DFT results

* iridium silicide (IrSi) [#62], freestanding 0.83 nm thick membrane with (101) surface orientation, made, atomic layers: 12, termination: Ir on Si (both faces), unrelaxed first interlayer spacing: 0.21 Å, temperature: 300 K, current direction: [10-1]: DFT-r2SCAN (remark: not checked against measurements; magnetic here, unlike the bulk, perhaps spuriously; functionals differ widely on its moments) ballistic conductance per unit width 3.74 G₀/nm, area-specific ballistic conductance G_bal/A 0.349 ×10¹⁵ S/m², ratio of ballistic conductance per cross-sectional area to that of the bulk 1.35, conductivity relative to bulk at the same constant relaxation time 1.55, percentage of ballistic conductance carried by majority-spin electrons 52 %